trigonal Sc₄Cs₂O₇ in P-31m, (11-22) slab | r²SCAN+rVV10 | surface energy γ: 0.90 J m⁻²
cubic SnSrSe₂ in Fd-3m | HSE06 | computed band gap: 2.04 eV